Computed values

formula; space group; method; formation enthalpy [eV atom⁻¹]
rhombohedral Cr₂GaN; R3m; MACE-MPA-0 (machine-learned potential); -0.35